Simulation summary

r2SCAN on r2SCAN+rVV10 geometries gives an O atom (bonded to H and C, and to Hf of the surface; donating 2 H bonds to O) of intact adsorbed 2,2,6,6-tetramethyl-3,5-heptanedione (enol) on (-111)-oriented monoclinic HfO2 after surface hydroxylation (2.3 × 10¹⁴ terminal and 2.3 × 10¹⁴ bridging OH groups/cm²) (coverage 0.57 per nm²) (remark: at best metastable, as a reacted form is lower) a Q_Bader of O (ground state) of -1.27 e, a Bader charge of O with the core hole (hole charge included) of -0.79 e and a gain in QTAIM electron population of the adsorbate due to the core hole (exaggerates the charge transfer) of 0.13.
r2SCAN on r2SCAN+rVV10 geometries gives an O atom (in C3H9O4Si; bonded to 2 O) of the adsorbed product of the step O-SiHMe(OEt)* + O3 → O-SiMe(OEt)(OOOH)* (earlier: SiHMe(OEt)2 binds at O-H and loses OEt as EtOH) on hydroxylated α-cristobalite SiO2(101) (single silanols, 4.9 OH/nm²) (coverage 0.61 per nm²) (remark: the product may have lower forms) a Q_Bader of O (ground state) of -0.04 e.
r2SCAN on r2SCAN+rVV10 geometries predicts that a surface O atom (bonded to 2 H and Zr; donating an H bond to O; 0.5 Å above the adsorbate-free surface's top heavy atom) beside reacted 2,2,6,6-tetramethyl-3,5-heptanedione (enol) (split into C11H19O2 (on Zr) and H (on O)) on hydroxylated monoclinic ZrO2(-111), with 4.5 bridging OH per nm² (coverage 0.56 per nm²) (remark: other products may be lower) has a Q_Bader of O (ground state) of -1.34 e and a Bader charge of O with the core hole (hole charge included) of -0.84 e.
r²SCAN predicts that the Ge(La)–V(La) center in hexagonal La2O3 (#164) (charge -2) has a Bader charge of one O atom 1.3 Å from the defect center of -1.34 e, a Bader charge of one O atom 1.9 Å from the defect center of -1.34 e, a 2-atom average of the O net atomic charge (Bader) at 2.9 Å from the defect center of -1.36 e, a 2-atom average of the O net atomic charge (Bader) at 3.1 Å from the defect center of -1.33 e, a Bader charge of one La atom 3.2 Å from the defect center of 2.09 e and a Bader charge of one La atom 3.3 Å from the defect center of 2.09 e.